Calculated properties

* Fe3CoPt4Ni4 [Pmm2]: EAM (force field) Voigt–Reuss–Hill shear modulus 51.22 GPa, Young's modulus (Voigt–Reuss–Hill average) 141.1 GPa, Poisson's ratio (Hill) 0.378, longitudinal wave velocity of the polycrystalline aggregate 4.273 km/s, isotropic aggregate VS 1.894 km/s, elastic Debye temperature θD 277.7 K
* InAl2As3 [Cc]: MACE-MPA-0+D3(BJ) (machine-learned potential) Voigt–Reuss–Hill shear modulus 28.80 GPa, Young's modulus (Voigt–Reuss–Hill average) 76.78 GPa, Poisson's ratio (Hill) 0.333, empirical Vickers hardness estimate 4.348 GPa, longitudinal wave velocity of the polycrystalline aggregate 5.082 km/s, isotropic aggregate VS 2.542 km/s